the study of adsorption in HSE06+D4 (starting from r2SCAN's structures) predicts that a (201)-oriented surface of La$_{2}$Pd$_{2}$In (space group No. 127) has an adsorption energy of H by HSE06+D4 of -0.61 eV, an adsorption energy of S by HSE06+D4 of -2.43 eV and an adsorption energy of H less that of S by HSE06+D4 of 1.82 eV. the study of adsorption in HSE06+D4 (starting from r2SCAN's structures) gives a (112) slab of TmNi2Si2 (space group I4/mmm) an adsorption energy of H by HSE06+D4 of -0.783 eV. the study of adsorption in HSE06+D4 (starting from r2SCAN's structures) predicts that a (001)-oriented surface of Sc$_{2}$Mo (space group No. 129) has an adsorption energy of H by HSE06+D4 of -1.02 eV. the study of adsorption in HSE06+D4 (starting from r2SCAN+rVV10's structures) predicts that a (010)-oriented surface of wurtz-stannite Li$_{2}$CdGeS$_{4}$ has an adsorption energy of H by HSE06+D4 of 1.35 eV. the study of adsorption in HSE06+D4 (starting from r2SCAN's structures) gives a (001)-oriented surface of Ti$_{2}$N (space group No. 129) an adsorption energy of H by HSE06+D4 of -1.04 eV, an adsorption energy of OH by HSE06+D4 of -2.01 eV and an adsorption energy of H less that of OH by HSE06+D4 of 0.97 eV. the study of adsorption in HSE06+D4 (starting from r2SCAN+rVV10's structures) gives a (001)-oriented surface of Sr$_{3}$AlSb$_{3}$ (space group No. 64) an adsorption energy of H by HSE06+D4 of 1.00 eV. the study of adsorption in HSE06+D4 (starting from r2SCAN's structures) predicts that a (10-10)-oriented surface of CaZn$_{7}$O$_{8}$ (space group No. 156) has an adsorption energy of H by HSE06+D4 of 0.22 eV. the study of adsorption in HSE06+D4 (starting from r2SCAN's structures) gives the (11-22) surface of Zr5Sb3S (space group P63/mcm) an adsorption energy of H by HSE06+D4 of -1.10 eV, an adsorption energy of N by HSE06+D4 of -2.34 eV and an adsorption energy of H less that of N by HSE06+D4 of 1.24 eV. the study of adsorption in HSE06+D4 (starting from r2SCAN's structures) predicts that the (0001) surface of Sc4N3 (space group R-3m) has an adsorption energy of H by HSE06+D4 of -1.80 eV, an adsorption energy of CO by HSE06+D4 of -3.32 eV and an adsorption energy of H less that of CO by HSE06+D4 of 1.53 eV. the study of adsorption in HSE06+D4 (starting from r2SCAN's structures) predicts that a (001)-oriented surface of HfZr$_{4}$N$_{4}$ (space group No. 87) has an adsorption energy of H by HSE06+D4 of -0.80 eV. the study of adsorption in HSE06+D4 (starting from r2SCAN+rVV10's structures) gives a (010)-oriented surface of Ag$_{2}$HgGeTeS$_{3}$ (space group No. 8) an adsorption energy of H by HSE06+D4 of 0.65 eV. the study of adsorption in HSE06+D4 (starting from r2SCAN's structures) predicts that a (110)-oriented surface of Pm$_{3}$Au$_{5}$ (space group No. 63) has an adsorption energy of H by HSE06+D4 of -0.323 eV, an adsorption energy of CO by HSE06+D4 of -0.65 eV and an adsorption energy of H less that of CO by HSE06+D4 of 0.33 eV. the study of adsorption in HSE06+D4 (starting from r2SCAN's structures) predicts that a (010)-oriented surface of Ir$_{6}$ZnAl$_{5}$ (space group No. 65) (remark: on one of two sides that nearly tie) has an adsorption energy of H by HSE06+D4 of -0.78 eV, an adsorption energy of S by HSE06+D4 of -1.90 eV and an adsorption energy of H less that of S by HSE06+D4 of 1.12 eV. the study of adsorption in HSE06+D4 (starting from r2SCAN's structures) predicts that a (10-11)-oriented surface of Ca$_{2}$Rh$_{3}$Al (space group No. 166) has an adsorption energy of H by HSE06+D4 of -0.85 eV, an adsorption energy of S by HSE06+D4 of -2.83 eV and an adsorption energy of H less that of S by HSE06+D4 of 1.98 eV. the study of adsorption in HSE06+D4 (starting from r2SCAN's structures) predicts that a (100)-oriented surface of Zr$_{5}$Ge$_{2}$Sb$_{2}$ (space group No. 64) has an adsorption energy of H by HSE06+D4 of -0.86 eV, an adsorption energy of OH by HSE06+D4 of -1.85 eV and an adsorption energy of H less that of OH by HSE06+D4 of 0.99 eV. the study of adsorption in HSE06+D4 (starting from r2SCAN's structures) gives a (100)-oriented surface of ZrNb$_{3}$C$_{4}$ (space group No. 221) an adsorption energy of H by HSE06+D4 of -0.033 eV.